- Hf3ZrIn2C2 in P-6m2: PET-OMat-S (machine-learned potential) G_Hill 80.80 GPa, Young's modulus E in the Hill approximation 198.3 GPa, highest Γ-point phonon frequency of the simulation cell 588.0 cm-1, total-energy difference E − E(ordered P3m1) 0.203 meV per atom, VRH Poisson's ratio 0.227, polycrystalline longitudinal sound velocity 4.743 km s⁻¹
- Cr3Co4Sn2 in P-3m1: PET-OMat-S (machine-learned potential) (remark: not the ground state) G_Hill 58.29 GPa, Young's modulus E in the Hill approximation 155.9 GPa, single-crystal elastic constant C11 260.1 GPa, single-crystal elastic constant C12 114.0 GPa, single-crystal elastic constant C13 96.04 GPa, single-crystal elastic constant C33 303.6 GPa